RuAl [Pm-3m], V on Ru's site at the top of the slip by [001] on (110)
functional: PBEsol on r²SCAN geometries
remark: not checked against measurements; the guest's magnetic state differs between sites; the straight path's top, though a path that relaxes sideways is lower
segregation energy at the site closest to the fault plane (negative = bound): -0.146 eV

single Bi atom on free-standing monolayer 1H-WS2 with a single W vacancy
functional: RPBE on r²SCAN+rVV10 geometries
remark: not checked against measurements; a trap on the path costs more to leave; leaving the opening costs more
energy barrier for passing through the monolayer from the landing site: 1.59 eV